At the SevenNet-l3i5 (machine-learned potential) level, Sr4Ca4Si3Ge [No. 107] shows a modulus of rigidity (Hill average) of 15.57 GPa, an isotropic Young's modulus in the Voigt–Reuss–Hill (VRH) scheme of 40.33 GPa, an ω_max(Γ) of the simulation cell of 233.3 cm⁻¹, a formation energy referenced to the P4/nmm phases of SrCaGe and SrCaSi of 0.739 meV atom⁻¹, a Poisson's ratio (Hill) of 0.295 and a polycrystalline longitudinal elastic wave velocity vl of 4.286 km s⁻¹.
At the PET-MAD-S 1.6 (machine-learned potential) level, Ge10SnSi3C2 [No. 8] shows a modulus of rigidity (Hill average) of 52.25 GPa, an isotropic Young's modulus in the Voigt–Reuss–Hill (VRH) scheme of 130.2 GPa, an ω_max(Γ) of the simulation cell of 599.7 cm⁻¹, a formation energy referenced to the Cmm2 phases of Ge5Si2C and Ge5Sn2C of 16.96 meV atom⁻¹, a Poisson's ratio (Hill) of 0.245 and an empirical Vickers hardness estimate of 7.890 GPa.